Computed values

Crystal	Symmetry	System	Method	Remark	Result
tetragonal Sr2Pt3ZnSb4	P-4m2	-	LDA	-	electronic DOS in a window of about ±0.2 eV centered on the Fermi energy 0.309 states/eV per atom
cubic MnPtPdCu	F-43m	-	AM05	not the ground state	electronic DOS in a window of about ±0.2 eV centered on the Fermi energy 0.355 states/eV per atom; mean Fermi speed 4.704 10⁵ m/s; spin polarization near EF 33.65 %; largest local spin magnetic moment μ_spin 3.698 μB
tetragonal MnFeGe2	P4/mmm	-2.25% equibiaxial strain in (100)	LDA	-	electronic DOS in a window of about ±0.2 eV centered on the Fermi energy 0.837 states/eV per atom; mean Fermi speed 2.873 10⁵ m/s; spin polarization near EF -17.64 %; largest local spin magnetic moment μ_spin 0.467 μB
CaTi2O4-type MgAl2O4	-	-	TM	-	theoretical bandgap energy 5.38 eV